Formula  Symmetry  Case  Functional  Remark  ²⁷Al isotropic hyperfine coupling constant [MHz]  ²⁷Al dipolar hyperfine coupling b (A_∥ = a_iso + 2b) [MHz]
α-Al2O3  R-3c  Cu on Al's site, charge 0, spin 1, about C3 symmetry, nucleus: Al with 6 O at 1.86 to 1.97 Å, 2.79 Å from the atom with the most spin, mean of 3 alike  PBEsol on HSE06 geometries  the isotropic part lacks core polarization  -4.11  0.53